DFT results

pyrite-type RhSe2 [Pa-3], (001) surface, 12.2 Å film; PBE; surface energy: 0.37 J/m2